[GW (G0W0 from r²SCAN)] InAlB₂As₄ (space group Pmm2): theoretical VBM–CBM gap = 0.8 eV
[HSE06+D3] Ca₂In₂S₅ (space group P3̄m1), (0001) in-plane biaxial strain of -1.6% (remark: without LO-TO splitting): maximum zone-center phonon frequency (no LO-TO splitting) = 432 cm^-1